DFT results

r²SCAN+rVV10 shifted to the HSE06 gap run on M-antimony(III) oxide fluoride finished: refractive index at long wavelengths = 1.95, electronic permittivity = 3.79, refractive index at 589 nm = 2.00, birefringence at long wavelengths = 0.071, birefringence at 589 nm = 0.081, Abbe number = 26
r²SCAN run on Pd4Cu3Al2 in P-3m1 finished: field gradient Vzz (Al) = 0.83 ×10²¹ V/m², field gradient's asymmetry (Al) = 0.00, quadrupole coupling size (Al) = 2.95 MHz, highest NQR line (Al) = 0.886 MHz
r²SCAN run on Ca3NiPd8 in R-3m, no. 166 finished: largest spin moment within a sphere = 0.90 μB
r²SCAN run on Au6Sn2Si in P2_1/c, no. 14 finished: states at the Fermi level per eV per atom of its element (Au 5d) = 0.11, states at the Fermi level per eV per atom of its element (Sn 5s) = 0.085, states at the Fermi level per eV per atom of its element (Sn 5p) = 0.54, states at the Fermi level per eV per atom of its element (Si 3p) = 0.44
r²SCAN run on Ca2CoIr3Ge4 in P-4m2, no. 115 finished: shear modulus = 39.2 GPa, Young's modulus = 107 GPa, Poisson ratio = 0.36, density = 9.50 g/cm³, hydrostatic bulk modulus = 130 GPa, universal anisotropy index = 0.27
r²SCAN run on RbTlNpF6 in P-31c finished: calculated band gap = 1.99 eV
r²SCAN+rVV10 shifted to the HSE06 gap run on Cs3NaNp2Se6 in C2/m, no. 12 finished: refractive index at long wavelengths = 2.25, electronic permittivity = 5.07, refractive index at 589 nm = 2.44, birefringence at long wavelengths = 0.110, birefringence at 589 nm = 0.208, onset of direct absorption at 1 per μm = 2.41 eV
r²SCAN + SOC run on Tl2O2BrCl in Pmm2, no. 25 finished: valence spin splitting = 0.00 meV, valence spin splitting coefficient α = 0.07 eV Å, conduction spin splitting = 5 meV, conduction spin splitting coefficient α = 0.30 eV Å
r²SCAN+U+rVV10 run on Fe2(NH3)10OCl4·8NH3 in P-1, no. 2 finished: mean Bader basin volume (Fe) = 8.4 Å³, mean Bader basin volume (O) = 16.0 Å³, mean Bader basin volume (N) = 17.8 Å³, mean Bader basin volume (H) = 3.8 Å³, mean Bader basin volume (Cl) = 32.2 Å³
r²SCAN run on CrMn2CoN in P4/mmm, no. 123 finished: states at the Fermi level per eV per atom of its element (Cr 3d) = 0.55, states at the Fermi level per eV per atom of its element (Mn 3d) = 0.42, states at the Fermi level per eV per atom of its element (Co 3d) = 0.62, states at the Fermi level per eV per atom of its element (N 2p) = 0.063
r²SCAN run on Sr2Pd6PTe in Pmmn, no. 59 finished: energy of formation = -0.76 eV per atom
r²SCAN shifted to the HSE06 gap run on Zr2Ir2BiSb in Pm finished: refractive index at 589 nm (at 8° from c) = 4.67, refractive index at 589 nm (along b) = 4.68, refractive index at 589 nm (nearly perpendicular to the bc plane) = 4.69
HSE run on β-lithium ditellurite finished: calculated band gap = 4.21 eV
r²SCAN+U run on CoGaTeO6 in C2/c, no. 15 finished: gap slope with pressure = 14.9 meV/GPa, calculated gap slope with log volume = -2.67 eV, calculated least direct gap slope with log volume = -2.67 eV, log moment slope with log volume = -0.03, hydrostatic bulk modulus = 179 GPa
r²SCAN run on C14 YOs2 finished: electrons per atom (filled shells, Y 4d) = 2.2, band centre from the Fermi level (filled shells, Y 4d) = -2.68 eV, electrons per atom (filled shells, Os 5d) = 6.9, band centre from the Fermi level (filled shells, Os 5d) = -3.00 eV
r²SCAN run on YIn2CrS6 in R3, no. 146 finished: elastic constant (C15) = -3.4 GPa
r²SCAN+U run on Cu2FeAsO6 in P1 finished: volume = 9.8 Å³ per atom
r²SCAN run on LiTiVO5 in C2/c, no. 15 finished: energy above hull = 43 meV/atom, cohesive energy = 5.93 eV/atom, density = 3.32 g/cm³
r²SCAN run on ScZrRuRh in P4mm finished: width of hyperbolic range = 0.00 eV, mean interband ε2 from 800 to 2500 nm = 42
r²SCAN+rVV10 run on RbLiCu2Cl4 in I222, no. 23 finished: nearest neighbours (Cu–Cl) = 2.14 Å, nearest neighbours (Li–Cl) = 2.37 Å, nearest neighbours (Rb–Cl) = 3.31 Å
r²SCAN run on Ti2Cu2GeSiAs2 in P-4m2, no. 115 finished: volume = 14.8 Å³ per atom
r²SCAN+rVV10 run on La6SbP2Se3 in C2/m finished: reflectance (450 nm) = 28 %, reflectance (550 nm) = 26 %, reflectance (633 nm) = 20 %, reflectance (650 nm) = 19 %
r²SCAN+rVV10 run on sulfur tetrabromide (SBr4) in Ama2, no. 40 finished: mean electron mass = 1.40 electron masses
r²SCAN+rVV10 run on TlNpS2Cl in P2_1/m, no. 11 finished: energy above hull = 62 meV/atom, cohesive energy = 4.48 eV/atom, density = 6.23 g/cm³, formation energy with spin-orbit coupling = -1.498 eV/atom
r²SCAN+rVV10 run on La2SbN in P4/nmm, no. 129 finished: field gradient Vzz (Sb) = -0.75 ×10²¹ V/m², field gradient's asymmetry (Sb) = 0.00, quadrupole coupling size (Sb) = 9.84 MHz, highest NQR line (Sb) = 2.95 MHz, field gradient Vzz (N) = -1.32 ×10²¹ V/m², field gradient's asymmetry (N) = 0.00
r²SCAN+rVV10 shifted to the HSE06 gap run on CsBeUS4 in P2_1/m, no. 11 finished: refractive index at 589 nm (at 7° from c) = 2.66, refractive index at 589 nm (at 25° from a) = 2.98, refractive index at 589 nm (at 22° from b) = 3.13
r²SCAN run on scheelite-type strontium chromate(VI) finished: mean Bader charge (Sr) = 1.71 e, mean Bader charge (Cr) = 2.21 e, mean Bader charge (O) = -0.98 e
r²SCAN+rVV10 run on Sr2LaAgSe4 in P2/m, no. 10 finished: energy above hull = 89 meV/atom, cohesive energy = 4.63 eV/atom, density = 5.40 g/cm³
r²SCAN run on Sm2Mn3Cu9P7 in P-6 finished: elastic constant (C11) = 201 GPa, elastic constant (C12) = 76.2 GPa, elastic constant (C13) = 72.5 GPa, elastic constant (C33) = 213 GPa, elastic constant (C44) = 52.3 GPa
r²SCAN run on NiRhAl2 in Pmma finished: mean Bader charge (Ni) = -1.63 e, mean Bader charge (Rh) = -2.29 e, mean Bader charge (Al) = 1.96 e
r²SCAN+U run on Al2PuCmO6 in Cm, no. 8 finished: energy above hull = 5 meV/atom, density = 10.06 g/cm³, net moment = 2 μB per formula unit
r²SCAN+rVV10 run on YTe2Se in Cmcm finished: reflectance (450 nm) = 39 %, reflectance (550 nm) = 59 %, reflectance (633 nm) = 68 %, reflectance (650 nm) = 68 %